Simulation summary

With DFT (r2SCAN), we obtain for hexagonal AgTmSi (P-62m) a bulk modulus B of 101 GPa.
With r2SCAN+rVV10, we obtain for monoclinic IrRhLa4Se2 (P2/m) a bulk modulus B of 75 GPa.
Calculations on KAsO3 (P212121) with DFT (r2SCAN) yield a bulk modulus B of 23 GPa.
Calculations on tetragonal Ag4RhSc5 (P4/mmm) with DFT (r2SCAN) yield a bulk modulus B of 98 GPa.
Calculations on monoclinic Na2ZnO4H4 (P2_1/c) with DFT (r2SCAN) yield a bulk modulus B of 35 GPa.
Calculations on orthorhombic AlPtTb (Pnma) with DFT (r2SCAN) yield a bulk modulus B of 122 GPa.
With DFT (r2SCAN), we obtain for monoclinic PtSr2Ge (P2_1/m) a bulk modulus B of 46 GPa.
Calculations on tetragonal Sn2GaTi5 (I4/mcm) with DFT (r2SCAN) yield a bulk modulus B of 114 GPa.